Computed values

SnSi$_4$Ge$_2$C$_3$ [Cm]
functional: PBE
mean nearest-neighbour (NN) distance of germanium for a coordination number of 4: 2.364 Å
mean nearest-neighbour (NN) distance of carbon for a coordination number of 4: 2.044 Å

SnSi$_7$Ge$_3$C$_5$ [Cm]
functional: LDA
mean nearest-neighbour (NN) distance of germanium for a coordination number of 4: 2.317 Å
mean nearest-neighbour (NN) distance of carbon for a coordination number of 4: 1.989 Å

Sn2GeSi5 [P1]
functional: PBEsol
mean nearest-neighbour (NN) distance of germanium for a coordination number of 4: 2.477 Å

Ge$_3$Si$_3$N$_8$ [Pm]
functional: PBEsol
mean nearest-neighbour (NN) distance of germanium for a coordination number of 4: 1.828 Å

ScInGe$_2$O$_7$ [C2]
functional: PBEsol
remark: doubtful
mean nearest-neighbour (NN) distance of germanium for a coordination number of 4: 1.760 Å

Na$_2$Ga$_2$SiGe$_3$O$_{12}$ [P1]
functional: PBEsol
mean nearest-neighbour (NN) distance of germanium for a coordination number of 4: 1.758 Å

GeSi$_2$N$_4$ [Pm]
functional: LDA
mean nearest-neighbour (NN) distance of germanium for a coordination number of 4: 1.812 Å

In$_2$SiGeO$_7$ [Cm]
functional: PBE
mean nearest-neighbour (NN) distance of germanium for a coordination number of 4: 1.765 Å
mean nearest-neighbour (NN) distance of silicon for a coordination number of 4: 1.650 Å